Calculations on trigonal Al₇Mg₂ in P-31m with PBEsol yield a shear modulus of 30 GPa and an E of 79 GPa.
Calculations on CrTiNbO6 in P42nm with r2SCAN+U yield a calculated direct band gap of 2.19 eV.
Calculations on SrZn4O5 in P63mc with r2SCAN, without spin-orbit coupling, over all directions yield a conduction-band effective mass of 0.26 mₑ.
Calculations on cubic GaPdLi₂(110) in F-43m with r2SCAN yield a work function Φ of 3.77 eV.
Calculations on orthorhombic Cu₃GeSe₄ in Pmn2₁ with r2SCAN yield a ΔH_f of -0.30 eV/atom.
With r2SCAN, we obtain for monoclinic Cu₃Ni₄GeV₁₆O₄₈ in C2 a ΔH_f of -2.20 eV/atom.
Calculations on orthorhombic Bi₃GeSe₆ in Cmc2₁ with r2SCAN+rVV10 yield a ΔH_f of -0.29 eV/atom.
Calculations on monoclinic CCPSe in C2 with r2SCAN+rVV10 yield a layer exfoliation energy of 17.6 meV/Å² and an E_exf (no vdW term) of 3.4 meV/Å².
Calculations on the (110) surface of chalcopyrite LiInSe2 in I-42d with RPBE (remark: on (110), C next to Se, O to In and Li) yield a dissociation barrier of adsorbed CO₂ (RPBE) of 2.31 eV, an activation barrier E_a for dissociating gaseous CO₂ on the surface, calculated with the RPBE functional of 2.154 eV, a DFT-RPBE energy of side-by-side CO₂ dissociation products of 1.89 eV and a transition-state energy E_TS for dissociative adsorption of CO₂ with the RPBE functional of 2.15 eV.
With r2SCAN+rVV10, we obtain for skutterudite Ir₂Sn₃Te₃(0001) a surface formation energy of 1.16 J m-2.
Calculations on orthorhombic ZnHf₃O(010) in Cmcm with r2SCAN yield a surface formation energy of 1.59 J m-2.
Calculations on tetragonal Cr₂GeO₆ in P4₂/mnm with r2SCAN yield a ΔH_f of -2.03 eV/atom.
Calculations on cubic PbTl₂O₄ in Fd-3m with HSE06 yield a ΔH_f of -0.69 eV/atom.
Calculations on inverse perovskite Ba3PbO in Pm-3m with r2SCAN+rVV10 yield an incompressibility of 41 GPa.
With r2SCAN, we obtain for K3Mn2O8 in R-3m a shear modulus of 17 GPa and an E of 43 GPa.
With r2SCAN, we obtain for monoclinic KBiC₂O₆(001) in C2/c a surface formation energy of 0.26 J m-2.